crystal & symmetry & system & functional & remark & result \\
\hline
Ta2Nb3WC6 & P3m1 & - & DFT-PBEsol & - & lowest optical phonon at the zone centre (negative if imaginary) 74.35 cm⁻¹ \\
intermetallic InAu₂Bi & #59 & - & DFT-r2SCAN & - & lowest optical phonon at the zone centre (negative if imaginary) 25.02 cm⁻¹ \\
ThSe₂Cl₂ & #12 & - & rVV10 & - & lowest optical phonon at the zone centre (negative if imaginary) 36.75 cm⁻¹ \\
Ti₂Si₂TeSe & #99 & - & PET-MAD-S 1.6 (machine-learned potential) & doubtful: it relaxed to a cell whose proportions differ from the given one's by over 8% & lowest optical phonon at the zone centre (negative if imaginary) 86.75 cm⁻¹ \\
ZnPb₄S₃Se₂ & #107 & - & PET-MAD-S 1.6 (machine-learned potential) & - & lowest optical phonon at the zone centre (negative if imaginary) -119.6 cm⁻¹ \\
CsCdYF6 & P312 & - & DFT-HSE06 & - & lowest optical phonon at the zone centre (negative if imaginary) 52.54 cm⁻¹ \\
L12 Fe₃Ge & - & -1.6% biaxial strain parallel to (001) & DFT-PBEsol & - & lowest optical phonon at the zone centre (negative if imaginary) 173.2 cm⁻¹ \\
CaIr₂SiSn & #107 & - & DFT-HSE06 & - & lowest optical phonon at the zone centre (negative if imaginary) 123.9 cm⁻¹ \\
CdMnSe₂ (cadmium manganese selenide) & #25 & - & DFT-r2SCAN & not the ground state & lowest optical phonon at the zone centre (negative if imaginary) 31.51 cm⁻¹ \\
intermetallic ZnZrRuRh & #216 & - & HSEsol & - & lowest optical phonon at the zone centre (negative if imaginary) 185.2 cm⁻¹ \\
CdMgSSe & R3m & +1.5% biaxial strain in the (0001) plane, other dimensions held & DFT-PBEsol & - & lowest optical phonon at the zone centre (negative if imaginary) 33.02 cm⁻¹ \\
intermetallic HfCu₂ & #191 & +1.5% biaxial strain parallel to (0001) & DFT-r2SCAN & doubtful & lowest optical phonon at the zone centre (negative if imaginary) 117.3 cm⁻¹ \\
TiZrSn₂Sb₂ (titanium zirconium tin antimonide) & #99 & - & PET-MAD-S 1.6 (machine-learned potential) & - & lowest optical phonon at the zone centre (negative if imaginary) 69.56 cm⁻¹ \\
GaZn₂NO₂ & #36 & - & DFT-r2SCAN & - & lowest optical phonon at the zone centre (negative if imaginary) 106.4 cm⁻¹; mean lattice thermal conductivity at 300 K 36.15 W/(m K); mean lattice thermal conductivity at 300 K with a single isotope of each element 38.29 W/(m K) \\
VF₅ (vanadium fluoride) & #85 & at 3 gigapascals & vdW-DF2 & - & lowest optical phonon at the zone centre (negative if imaginary) 91.79 cm⁻¹ \\
RhNi2Co3 & P4/mmm & - & DFT-PBEsol & - & lowest optical phonon at the zone centre (negative if imaginary) 107.5 cm⁻¹ \\